First-principles data

Formula  System  Method  Remark  Change in vacuum level on adsorption (after minus before) [eV]
amorphous SiO2 with 4.1 OH groups/nm²  intact adsorbed RuCp2, θ = 0.69 nm⁻²  r2SCAN on r2SCAN+rVV10 geometries  one small patch, and a learned potential made the glass; the surface is metastable, as it has a lower form  -0.31